First-principles data

With MACE-MPA-0 (machine-learned potential), we obtain for ordered Ge₀.₁₂₅Si₀.₈₇₅ (Cm, no. 8) ((010) in-plane biaxial strain of +1.6%, no out-of-plane cell relaxation) a strain energy of 6.514 meV/atom and a mean biaxial stress (tension positive) of 3.034 GPa.

Calculations on MnO (Cm, no. 8) (external pressure of 2 GPa) with r2SCAN meta-GGA yield a largest single-site spin moment (m_max) of 4.321 Bohr magnetons. As measured, MnO (Fm-3m) at ambient pressure has an ordered moment of 4.8 μB (for Mn).